{"compound": "InGa₄AlN₆", "space_group": "Pmm2, #25", "method": "DFT (r2SCAN)", "density [g/cm³]": 5.90, "energy above competing phases [meV/atom]": 45, "cohesive energy [eV/atom]": 4.52}
{"compound": "ZrMoSn", "space_group": "I4/mmm, #139", "method": "DFT (r2SCAN)", "density [g/cm³]": 8.29, "energy above competing phases [meV/atom]": 138, "cohesive energy [eV/atom]": 5.12, "states at Fermi level [per eV per atom]": 0.78}
{"compound": "(SF₃)(BF₄)", "space_group": "Pnma, #62", "method": "rev-vdW-DF2", "density [g/cm³]": 2.45, "energy above competing phases [meV/atom]": -47}
{"compound": "Co₂Al₄O₉", "space_group": "P3̄c1, #165", "method": "DFT (r2SCAN)", "density [g/cm³]": 4.81, "energy above competing phases [meV/atom]": 32, "cohesive energy [eV/atom]": 5.91}
{"compound": "BaCo(SO4)2", "space_group": "R-3", "method": "r²SCAN+U", "density [g/cm³]": 4.14, "energy above competing phases [meV/atom]": 12}
{"compound": "TbCuTe₂", "space_group": "P3m1, #156", "method": "r²SCAN+rVV10", "density [g/cm³]": 7.15, "energy above competing phases [meV/atom]": 26}
{"compound": "Pb3BiAuS5", "space_group": "Cm", "method": "rev-vdW-DF2", "density [g/cm³]": 7.53, "energy above competing phases [meV/atom]": 42}
{"compound": "KSe₃", "space_group": "C2/m, #12", "method": "DFT (r2SCAN)", "density [g/cm³]": 3.77, "energy above competing phases [meV/atom]": 100, "cohesive energy [eV/atom]": 2.61, "states at Fermi level [per eV per atom]": 0.21}
{"compound": "VH", "space_group": "Cccm", "method": "DFT (r2SCAN)", "density [g/cm³]": 5.14, "energy above competing phases [meV/atom]": -35, "states at Fermi level [per eV per atom]": 0.08, "expt.": "VH (phase not stated): density = 5.4 g/cm³"}
{"compound": "Y₃Pd₇Au₂", "space_group": "I4/mmm, #139", "method": "DFT (r2SCAN)", "density [g/cm³]": 11.02, "energy above competing phases [meV/atom]": 26, "cohesive energy [eV/atom]": 4.86, "states at Fermi level [per eV per atom]": 0.25}
{"compound": "LiGaSiSe₄", "space_group": "I4̄, #82", "method": "r²SCAN+rVV10", "density [g/cm³]": 4.22, "energy above competing phases [meV/atom]": 1, "cohesive energy [eV/atom]": 3.71}
{"compound": "Tl₂NbI₅", "space_group": "P4/mmm, #123", "method": "r²SCAN+rVV10", "density [g/cm³]": 5.55, "energy above competing phases [meV/atom]": 151, "cohesive energy [eV/atom]": 2.87}